Simulation summary

Crystal  Symmetry  Case  Functional  Remark  Energy relative to the FM-initialized state [meV per Cr atom]
Ba1 Cr1 F6  No. 166  AFM, alternating (101̄0) planes  SOGGA  doubtful: it includes the strain energy of another functional's geometry  23.35
Cr2 S4 Zr1  No. 12  spin-unpolarized  LDA  doubtful: it includes the strain energy of another functional's geometry  -188.0
Cr5Al2CN2  R-3m  no spin  HSE06  doubtful: it includes the strain energy of another functional's geometry  894.1
Cr1 Pt3  No. 139  spin-unpolarized  r²SCAN  doubtful: it includes the strain energy of another functional's geometry  1101
Ba1 Cr1 Nb1 O6 Sr1  No. 216  spin-unpolarized  r²SCAN  -  2134
Cr1 Pd8  No. 139  spin-unpolarized  rVV10  doubtful: it includes the strain energy of another functional's geometry  484.5
Cr1 In2 S2 Se2  No. 74  AFM, alternating (110) planes  HSE06  doubtful: it includes the strain energy of another functional's geometry  18.38
Cr2 O5 Sr2  No. 47  spin-unpolarized  r²SCAN  doubtful: the run may have ended in a false, metastable or unconverged electronic or spin state  967.4
Cr1 Cs1 H6 Mg1 Rb1  No. 156  spin-unpolarized  LDA  -  725.2
Cr1 Se4 Zn3  No. 215  spin-unpolarized  WC  doubtful: it includes the strain energy of another functional's geometry  1625
Cl6 Cr1 Mg1 Rb1  No. 149  spin-unpolarized  LDA  doubtful: it includes the strain energy of another functional's geometry  1542
Br2 Cl2 Cr1 Rb2  No. 139  AFM, alternating (110) planes  r²SCAN  doubtful: it includes the strain energy of another functional's geometry  208.5
C4 Cr5 Nb3  No. 99  spin-unpolarized  LDA  doubtful: it includes the strain energy of another functional's geometry  2.02
InCrFBrCl  Pmm2  no spin  SOGGA  doubtful: it includes the strain energy of another functional's geometry  2007
Br2 Cr1 F1 Ga1  No. 123  AFM, alternating (110) planes  HSE06  doubtful: it includes the strain energy of another functional's geometry  -22.98
Cr1 Cs2 H6 Li1  No. 164  AFM, alternating (0001) planes  revTPSS  doubtful: it includes the strain energy of another functional's geometry  0.07
layered LiCrO2  R-3m  no spin  PBEsol+U  doubtful: it includes the strain energy of another functional's geometry  2689